crystal & symmetry & case & method & remark & surface energy [J/m2] \\
\hline
Fe$_{2}$Co$_{4}$Pt$_{9}$Al & P4/mmm & (114) slab & r²SCAN & - & 1.88 \\
MgAl$_{2}$Te$_{4}$ & Aem2 & (010) slab & r2SCAN+rVV10 & - & 0.53 \\
La2Co5Ga2 & R-3m & (01-18) surface & r²SCAN & - & 1.27 \\
Ti$_{6}$Ru$_{6}$OsAl & R$\bar{3}$ & (40$\bar{4}$1) slab & r²SCAN & - & 3.10 \\
AgTaO$_{3}$ & C2/c & (11$\bar{1}$) slab & r²SCAN & - & 0.81 \\
GeSi$_{7}$ & R$\bar{3}$m & (10$\bar{1}$1) slab & r²SCAN & - & 1.44 \\
Cu$_{4}$MgBeSi$_{2}$Te$_{8}$ & P$\bar{4}$ & (110) slab & r2SCAN+rVV10 & - & 0.61 \\
Cs$_{3}$SbO & P$\bar{4}$m2 & (001) slab & r2SCAN+rVV10 & may be polar & 0.29 \\
KNa$_{10}$Al$_{11}$O$_{22}$ & Cm & (041) slab & r²SCAN & may be polar & 1.37 \\
Ni5AlSi & P4/mmm & (102) surface & r²SCAN & - & 2.25 \\
purple plague (AuAl$_{2}$) & Fm$\bar{3}$m & (331) slab & r²SCAN & - & 1.31 \\
La$_{4}$Cu$_{4}$O$_{4}$SeS$_{3}$ & P4mm & (111) slab & r²SCAN & - & 0.80 \\
CoSc$_{3}$O$_{6}$ & R$\bar{3}$ & (0001) slab, no spin & r²SCAN & - & 1.63 \\
TiMo$_{7}$N$_{12}$ & Cm & (011) slab & GGA-PBEsol & - & 1.94 \\
Ta$_{2}$NbW$_{5}$Os & C2/m & (201) slab & r²SCAN & - & 3.53 \\
Cs$_{5}$Th$_{4}$Ir$_{12}$Si$_{8}$B$_{4}$ & Cmmm & (010) slab & r2SCAN+rVV10 & - & 0.10 \\
CsNO$_{2}$ & P3$_{1}$21 & (01$\bar{1}$2) slab & r²SCAN & perhaps lowered by a distortion & 0.15 \\
Sr$_{4}$PtBO$_{3}$N & P4/nmm & (001) slab & r2SCAN+rVV10 & - & 0.79 \\
L12 LuPd$_{3}$ & - & (110) slab & r2SCAN+rVV10 & - & 2.07 \\
MgHgTe$_{2}$ & R$\bar{3}$m & (11$\bar{2}$0) slab & r2SCAN+rVV10 & - & 0.30 \\
HfZrO4 & P-4m2 & (101) surface & r2SCAN+rVV10 & - & 1.51 \\
Bi4Si3O12 & I-43d & (211) surface & r²SCAN & - & 0.96 \\
As$_{2}$S$_{5}$ & Fdd2 & (110) slab & r2SCAN+rVV10 & perhaps lowered by a distortion & 0.29 \\
GaAlSe$_{3}$ & Cm & (110) slab & r²SCAN & - & 0.41 \\
AcNi2B2 & I4/mmm & (112) surface, no spin & GGA-PBEsol & - & 1.59 \\
Ca$_{2}$BCN & Cmcm & (100) slab & r²SCAN & - & 0.81 \\
V$_{3}$Ni$_{2}$Si & Fd$\bar{3}$m & (100) slab, no spin & GGA-PBEsol & - & 2.55 \\
YGa$_{8}$Al$_{7}$As$_{16}$ & I$\bar{4}$2m & (110) slab & r²SCAN & - & 0.73 \\
InAlSe$_{2}$ & I4/mcm & (110) slab & r2SCAN+rVV10 & - & 0.24 \\
Cu$_{3}$Ga$_{5}$As$_{2}$Te$_{6}$ & I$\bar{4}$3m & (321) slab & r2SCAN+rVV10 & may be polar & 0.74 \\
hexagonal Laves phase MgCo$_{2}$ & - & (10$\bar{1}$2) slab & r²SCAN & - & 1.81 \\
MgPt$_{4}$Sn$_{7}$ & P$\bar{4}$3m & (110) slab & r²SCAN & - & 0.79 \\